First-principles data

optB88-vdW//rev-vdW-DF2 gives the reaction CH3CH2OH* + F* → CH3CH2O* + HF* on Rh(111) precovered with 9.9 F per nm² (1.01 nm² cell) (remark: the same calculation in rev-vdW-DF2 missed its lab check on clean surfaces' barriers; it binds differently on the clean surface) a ΔΔE_TS (covered − clean, each vs. gas phase) of 0.37 eV.
optB88-vdW//rev-vdW-DF2 gives the reaction MoCp2Cl2* → MoCpCl2* + (Cp)* on Mo(110) precovered with 3.4 C2H5 per nm² (1.75 nm² cell) (remark: the same calculation in rev-vdW-DF2 missed its lab check on clean surfaces' barriers; the clean surface's value is doubtful; the clean surface was searched harder than the layer; only an estimate, as no saddle converged) a ΔΔE_TS (covered − clean, each vs. gas phase) of 1.42 eV.
optB88-vdW//rev-vdW-DF2 gives dissociation of adsorbed HF into F* and H* on Ru(0001) at a F precoverage of 11.8 nm⁻² (1.02 nm² cell) (remark: the same calculation in rev-vdW-DF2 missed its lab check on clean surfaces' barriers; it binds differently on the clean surface) a ΔΔE_TS (covered − clean, each vs. gas phase) of 0.94 eV.